{"compound": "Cr11Si5", "space_group": "Pm-3m", "method": "GGA-PBEsol", "remark": "doubtful; without LO-TO splitting", "highest phonon wavenumber at q = 0 (without LO–TO splitting) [cm-1]": 394}
{"compound": "AuSbTe2", "space_group": "Cmmm, orthorhombic", "method": "GGA-PBEsol", "remark": "without LO-TO splitting", "highest phonon wavenumber at q = 0 (without LO–TO splitting) [cm-1]": 165}
{"compound": "CoNi4Au3", "space_group": "Cmmm, orthorhombic", "method": "PET-OMat-S (machine-learned potential)", "remark": "without LO-TO splitting", "highest phonon wavenumber at q = 0 (without LO–TO splitting) [cm-1]": 233}
{"compound": "In2YAl2N5", "space_group": "I-4m2, tetragonal", "method": "PET-OMAD-S (machine-learned potential)", "remark": "without LO-TO splitting", "highest phonon wavenumber at q = 0 (without LO–TO splitting) [cm-1]": 687}
{"compound": "Ag3TiF7", "space_group": "Cm, monoclinic", "method": "PET-OMat-S (machine-learned potential)", "remark": "without LO-TO splitting", "highest phonon wavenumber at q = 0 (without LO–TO splitting) [cm-1]": 574}
{"compound": "Li6PO5I", "space_group": "F-43m, cubic", "method": "SevenNet-0 (machine-learned potential)", "remark": "without LO-TO splitting", "highest phonon wavenumber at q = 0 (without LO–TO splitting) [cm-1]": 970}
{"compound": "TiAu4", "space_group": "C2/m, monoclinic", "method": "PET-MAD-S 1.6 (machine-learned potential)", "remark": "without LO-TO splitting", "highest phonon wavenumber at q = 0 (without LO–TO splitting) [cm-1]": 206}
{"compound": "Cd2Hf7O16", "space_group": "R-3", "method": "SevenNet-0 (machine-learned potential)", "remark": "without LO-TO splitting", "highest phonon wavenumber at q = 0 (without LO–TO splitting) [cm-1]": 776}
{"compound": "ScW5", "space_group": "C2/m, monoclinic", "method": "GGA-PBEsol", "remark": "without LO-TO splitting", "highest phonon wavenumber at q = 0 (without LO–TO splitting) [cm-1]": 295}
{"compound": "Zr2SnSiO8", "space_group": "Imm2", "method": "rigid-ion Morse (force field)", "remark": "without LO-TO splitting", "highest phonon wavenumber at q = 0 (without LO–TO splitting) [cm-1]": 1008}
{"compound": "SrPt2O6", "space_group": "P-31m, trigonal", "method": "PET-OMat-S (machine-learned potential)", "remark": "without LO-TO splitting", "highest phonon wavenumber at q = 0 (without LO–TO splitting) [cm-1]": 614}
{"compound": "Sc3Ru4Sb", "space_group": "R-3m, rhombohedral", "method": "SevenNet-0 (machine-learned potential)", "remark": "without LO-TO splitting", "highest phonon wavenumber at q = 0 (without LO–TO splitting) [cm-1]": 219}